DFT results

Compound	Symmetry	Case	Theory	Remark	Result
AlV2C	P6_3/mmc, no. 194	cleavage along the (0001) plane, MAX-phase structure, cut between atomic planes 2.15 Å apart, with V outermost on one side and Al on the other	r2SCAN meta-GGA	r2SCAN probably overstates the clean faces' magnetism	rigid decohesion energy at an opening of 0.15 Å 0.118 J/m²; rigid decohesion energy at an opening of 0.3 Å 0.416 J/m²; rigid decohesion energy at an opening of 0.45 Å 0.820 J/m²; rigid decohesion energy at an opening of 0.6 Å 1.277 J/m²; rigid decohesion energy at an opening of 0.69 Å 1.562 J/m²; rigid decohesion energy at an opening of 0.8 Å 1.909 J/m²
a single In adatom on Ni(111)	-	-	RPBE	-	shortest distance to an Ni atom at the transition state of the lowest-barrier hop 2.64 Å; height above the topmost atom of the clean surface at the saddle point of the lowest-barrier hop 2.30 Å; Bader partial charge at the lowest-barrier hop's transition state 0.41 e; size of the adatom's Hirshfeld spin moment at the activated state of the easiest hop 0.12 Bohr magnetons
an O vacancy with added 2 Cl near the interface of SiO2 on Si(001) (model 2)	-	0.8 Å into the Si from interface 1	HSE06 hybrid DFT	one site in one model; the passivant doesn't stay bonded at the defect	total spin magnetisation in charge state -2 0.00 Bohr magnetons
C	Fd-3m	As on C's site next to a vacancy of C, net spin 2 μB at charge +1 and 1 μB at charge 0	DD-r2SCAN	the carrier changes its orbital on the way; such barriers missed their lab check, and real ones can be far lower	classical h⁺ capture barrier (CCD curve crossing, q_initial = 0) 1.19 eV; Marcus activation energy for hole capture by the defect in charge state 0 1.03 eV
gas-phase ligand exchange via proton transfer Al(CH3)2Cl + (CH3)3CNH2 → Al((CH3)3CNH)(CH3)2 + HCl	-	-	collision-limit rate theory on ωB97M-V//ωB97X-D3(BJ)	this method missed its lab check on rates; no saddle was found, and the real rate may be far lower	log10 per-collision reaction probability (upper bound, 100 °C, high-pressure limit) -12.4; log10 per-collision reaction probability (upper bound, 200 °C, high-pressure limit) -10.2; log10 per-collision reaction probability (upper bound, 300 °C, high-pressure limit) -8.7; log10 per-collision reaction probability (upper bound, 400 °C, high-pressure limit) -7.7
AlCl2 dissociation to AlCl + Cl on Rh(111) with 9.9 preadsorbed AlCl per nm²	-	1.01 nm² cell	rev-vdW-DF2	this method puts whole depositions too far uphill; an adsorbed state may be short-lived; the layer rearranges into a higher form than its reference, and a lower one may exist	reaction energy with each species adsorbed separately 2.35 eV
the reaction Ni(CH2CHCH2)Cp(g) + 2 Al(CH3)3(g) → NiAl(s) + 1/8 Al(CH3)2Cp(g) + 7/8 Al(CH2CHCH2)(CH3)2(g) + CpH(g) + 15/8 C2H4(g) + 7/4 H2(g)	-	-	r2SCAN+rVV10//rev-vdW-DF2	this method missed its lab check, putting depositions too far uphill	ΔEel for the reaction 0.46 eV; reaction Gibbs energy at 200 °C with all gaseous species at partial pressures of 1 bar -1.07 eV; reaction Gibbs energy at 300 °C with all gaseous species at partial pressures of 1 bar -1.34 eV; reaction Gibbs energy at 400 °C with all gaseous species at partial pressures of 1 bar -1.60 eV
amorphous mixed oxide of indium, gallium and zinc in the atomic proportions 1:4:1	-	O atom (neighbours Ga at 1.83 Å (which has 4 O), Ga at 1.86 Å (3 O), In at 2.21 Å (6 O); 2.3 Å from the defect) at an O vacancy (charge 0; the missing O was bonded to 3 Ga; nearest metals Ga at 1.6 Å, Ga at 1.7 Å, Ga at 2.4 Å, Ga at 2.8 Å and Ga at 3.2 Å), 1 eV broadening, energy scale calibrated to ZnO's measured peak	r2SCAN with half a core hole	such values missed their lab check; a learned potential made the glass	X-ray absorption onset E_onset at the O K edge (0.25 Mb criterion) 532.05 eV; O K-edge XAS intensity-weighted average energy (IWAE, 528–548 eV) 538.77 eV; 1st peak energy in O K-XANES (of 3 peaks) 535.4 eV; O K-edge photoabsorption peak location (no. 2 of 3) 539.1 eV; energy of the 3rd of 3 peaks in the O K-edge XAS spectrum 542.9 eV
amorphous In-Ga-O with In:Ga = 1:1	-	In atom (bonded to 5 O; 3.86 Å from the defect) at interstitial H (charge -1; as a hydroxyl; nearest metals In at 2.4 Å, Ga at 2.6 Å, In at 2.8 Å, Ga at 3.1 Å and Ga at 3.3 Å)	HSE06 on r2SCAN geometries	such values missed their lab check, which had only other elements; a learned potential made the glass; metals trap two of the electrons, and in HSE06 such forms are almost never as stable as charge +1	C_Q (e²qQ/h) of ¹¹⁵In -175 MHz
AgCl (100) surface	-	reaction Ag(OCH3)* → Ag vacancy + Ag(OCH3)(g) at a top Ag atom (originally bonded to 4 Cl), 1.81 nm² cell	r2SCAN+rVV10	not checked against measurements; the whole slab distorted, so it may not be the real surface	desorption energy (E_des) of the etch product 3.28 eV
alpha-Al2O3	-	bismuth-on-aluminum substitution, neutral	PBEsol (partly with r2SCAN force constants) + T-matrix	not checked against measurements	lowest phonon resonance frequency (sharp or broad resonance) in the scattering phase shifts 2.7 THz
4H-SiC	-	vanadium-on-silicon substitution neighboring a fluorine interstitial, 4H polytype, charge -1, spin 1/2, on the hexagonal site of Si, about Cs symmetry, nucleus: Si with 4 C at 1.85 to 1.90 Å, 3.1 Å from the atom with the most spin, mean of 2 alike	r2SCAN on HSE06 geometries	-	spin density integrated over the atom's Voronoi cell 0.010 electrons
ZrC	Fm-3m, no. 225	iron-on-carbon substitution	PBEsol on r2SCAN geometries	not checked against measurements	heat of solution of iron (references: bulk Fe, diamond-phase carbon) 5.37 eV
single In adatom at a close-packed step of Mo(110)	-	-	RPBE	the same calculation in r2SCAN+rVV10 missed its lab check on barriers	activation energy for adatom hopping on the upper terrace 0.188 eV; diffusion barrier for hopping along the lower step edge 0.228 eV; descent saddle-point energy for the hop mechanism, relative to the upper-edge adsorption site 0.456 eV; Ehrlich–Schwöbel barrier via hopping (saddle-point energy at the step minus that on the terrace) 0.355 eV; energy barrier for an adatom at the upper step edge to descend by exchange with a step-edge atom 1.138 eV; excess energy of the exchange-descent transition state over the terrace-diffusion transition state 1.037 eV
silicon–oxygen bond rupture by HF2⁻ together with NH4⁺ in water for the Si(CH3)2(OH)–OSi(OH)3 cluster representing a low-k organosilicate	-	3 further explicit waters, etchant at 1 mol/L, its parts already together, associative path	LC-ωPBE-D3(BJ)/SMD//B3LYP-D4	this method missed its lab check; the change with temperature is unreliable	lg(k/s⁻¹) per bond from Eyring theory at 80 °C and c(preassociated etchant) = 1 mol/L 0.3
homogeneous gas reaction in which HfH(CH3O)3 and BH3 swap ligands to yield HfH2(CH3O)2 and BH2OCH3	-	-	collision-limit rate theory on ωB97M-V//ωB97X-D3(BJ)	not checked against measurements; no saddle was found, and the real rate may be far lower; the pair may be trapped as a complex	log10 per-collision reaction probability (upper bound, 100 °C, high-pressure limit) -2.4; log10 per-collision reaction probability (upper bound, 200 °C, high-pressure limit) -1.5; log10 per-collision reaction probability (upper bound, 300 °C, high-pressure limit) -1.0; log10 per-collision reaction probability (upper bound, 400 °C, high-pressure limit) -0.6
Ge(100)-(2×1) surface made up of H–Ge–Ge–SH dimers with all SH groups on one side of the row	-	band of the S-H stretch of weakly hydrogen-bonded SH bonded to Ge (3 modes per cell), 1.3 nm² cell	rev-vdW-DF2	not checked against measurements	integrated IR absorption intensity per cell, polarised along the surface normal 0.3 km/mol
amorphous Ga-Zn-O with Ga:Zn = 1:5	-	O atom (bonded to 1 Ga and 3 Zn; 3.78 Å from the defect) at an O vacancy holding one H (charge -1; as H on metal; the missing O was bonded to 1 Ga and 3 Zn; nearest metals Ga at 1.6 Å, Zn at 1.8 Å, Zn at 2.1 Å, Zn at 2.7 Å and Ga at 3.2 Å)	r2SCAN meta-GGA	not checked against measurements; a learned potential made the glass; metals trap two of the electrons, and in HSE06 such forms are almost never as stable as charge +1; without the cell's charged background, about 0.2 eV higher per unit of positive charge; with the core hole its sign may differ	initial-state oxygen 1s core-electron binding energy minus its mean value in the film without defects 0.07 eV; initial-state chemical shift of the O 1s XPS binding energy from the same atom's defect-free value -0.44 eV
W	Im-3m, no. 229	randomly distributed substitutional Zn on W sites, 3.0 per 100 lattice sites, atoms at rest, averaged over directions	PBEsol + Kubo-Greenwood	spin-orbit coupling, which is left out, would probably raise it	residual (zero-temperature) resistivity 24.3 μΩ cm; residual resistivity per unit defect concentration 8.1 μΩ cm per % of sites
TiGe2	Fddd, no. 70	cleavage along the (001) plane, C54 structure, axes b < a < c, cut between atomic planes 2.19 Å apart, with Ti and Ge outermost on both sides, reconstructed in a cell of 5.04 × 8.63 Å	r2SCAN+rVV10 on r2SCAN geometries	not checked against measurements; the slab may have begun to change phase, so it may depend on the thickness	work of cleavage into two relaxed surfaces with the energetically most favourable structure found at the r2SCAN level 3.60 J/m²
the reaction HCOOH* → HCO* + OH* on Ru(0001) precovered with 1.3 dmbd per nm²	-	1.59 nm² cell, dmbd: 2,3-dimethylbutadiene	harmonic transition-state theory on rev-vdW-DF2	this method missed its lab check on clean surfaces' barriers; any barrier to entering the layer is left out	log10 γ (reaction probability per gas-phase collision with the surface, no blocking by the layer, 300 °C) 0.0
non-crystalline Ga2O3	-	O atom (bonded to 4 Ga; 3.41 Å from the defect) at interstitial H (charge -1; as a hydroxyl; nearest metals Ga at 2.4 Å, Ga at 2.6 Å, Ga at 2.8 Å, Ga at 2.8 Å and Ga at 2.9 Å)	LAK on r2SCAN geometries	such values missed their lab check; a learned potential made the glass; metals trap two of the electrons	nuclear quadrupole coupling constant C_Q of ¹⁷O 2.17 MHz
NiCl2* → NiCl* + Cl* on Ni/Si-terminated NiSi(111) with 6.9 Cl per nm² already adsorbed	-	1.16 nm² cell	optB88-vdW//rev-vdW-DF2	this method puts whole depositions too far uphill; the layer rearranges into a higher form than its reference, and a lower one may exist	reaction energy with each species adsorbed separately -0.51 eV
glassy TiSi2O6	-	one CH4 molecule, at one cell's bottleneck, in a ring of 3 Ti, 4 Si and 7 O atoms, centred 2.17 Å from the nearest atom of the undisturbed glass, closest contact H to O 2.09 Å	r2SCAN on r2SCAN+rVV10 geometries	not checked against measurements; a learned potential made the glass; counted from a lower form of the glass	energy barrier for diffusion along the easiest path through the glass (highest point minus lowest-energy site) 1.87 eV